r2SCAN gives Rb2Mg5Pb3 (I4/mmm) a states at the Fermi level per eV per atom of its element (Pb 6s) of 0.014 and a states at the Fermi level per eV per atom of its element (Pb 6p) of 0.81. r2SCAN gives MgZn2-type HoRe2 an absorption of a small sphere in water (400 to 700 nm) of 13 μm²/μm³ and an absorption of a small sphere in water (700 to 1350 nm) of 3.3 μm²/μm³.